First-principles data

When F-43m ZnS(100) on Pnma GdScO3(100), fit 2 is calculated with r2SCAN+rVV10 with HSE06 band edges (remark: 4f levels left out), the ΔEv (ZnS relative to GdScO3) is 1.80 eV and the ΔEc (ZnS relative to GdScO3) is -1.08 eV.

When Sr2BeSi2O7 (P-421m) is calculated with DFT-r2SCAN, the magnetization M is 0.00 μB/atom.

We ran r2SCAN+rVV10 on an YCo5 (0001) (P6/mmm)/copper dialuminide (110) (I4/mcm) junction and found that its work of separation W_sep is 4.71 J/m^2, its smallest cross-interface atomic separation is 2.37 Å and its ΔΦ (YCo5 relative to CuAl2) is 0.0713 eV.

When ruthenium aluminide (111) (Pm-3m)/potassium iodide (100) (Fm-3m), lattice match 2 is calculated with r2SCAN+rVV10 with HSE06 band edges (remark: this method failed a lab check: a barrier's change between two metals on one substrate), the electron injection barrier is 1.29 eV and the hole injection barrier is 3.42 eV.

We ran r2SCAN+rVV10 on a rubidium fluoride (100) (Fm-3m)/sodium chloride (100) (Fm-3m) junction, lattice match 2 and found that its work of separation W_sep is 0.203 J/m^2, its smallest cross-interface atomic separation is 2.24 Å and its interfacial dipole is -0.966 eV.

When an yttrium dihydride (110) (Fm-3m)/gallium antimonide (110) (F-43m) junction is calculated with r2SCAN+rVV10, the smallest cross-interface atomic separation is 2.72 Å and the interfacial dipole is -2.67 eV.

We ran r2SCAN+rVV10 with HSE06 band edges on the platinum (111)–zinc oxide (10−10) interface and found that its electron injection barrier is 0.766 eV. Experiment gives Pt on ZnO a Schottky barrier for electrons of 0.75 eV (nonpolar face, vacuum-cleaved, internal photoemission).

When zinc-blende magnesium sulfide is calculated with DFT-r2SCAN, the heat of formation is -1.65 eV/atom. As measured, MgS (Fm-3m) has a formation enthalpy of -346 kJ/mol (298.15 K).

We ran DFT-r2SCAN on GdSi on InAlAs2(001) and found that its interface energy per unit area is 0.0358 J/m^2.

When an In2Se3-oct/tellurium dioxide heterobilayer is calculated with r2SCAN+rVV10 with HSE06 band edges (remark: this method failed a lab check: barrier for holes), the ΔEv (TeO2 relative to In2Se3-oct) is 0.269 eV.

We ran r2SCAN+rVV10 with HSE06 band edges on P-3m1 La2O3(0001) on P-3m1 La2O2Se(0001) and found that its ΔEv (La2O3 relative to La2O2Se) is -1.49 eV and its ΔEc (La2O3 relative to La2O2Se) is 0.522 eV.

When P-4m2 AlGaAs2(100) [zincblende (110)] on R-3m Ba3V2O8(01-12) is calculated with r2SCAN+rVV10 with HSE06 band edges, the ΔEv (AlGaAs2 relative to Ba3V2O8) is 3.97 eV and the ΔEc (AlGaAs2 relative to Ba3V2O8) is 0.377 eV.